Calculations on cadmium metastannate (space group Pnma) (ε_[010] = +1.5%, uniaxial) with r2SCAN yield a volume of 12 Å³ per atom.

With MACE-MPA-0 (machine-learned potential), we obtain for Ca2AgBiO4 (space group Pmc21) a volume of 16 Å³ per atom.

With SevenNet-0 (machine-learned potential), we obtain for Si2GeO6 (space group C2) a volume of 14 Å³ per atom.

Calculations on Sr2WMoO6 (space group Fm-3m) with r2SCAN yield a volume of 13 Å³ per atom.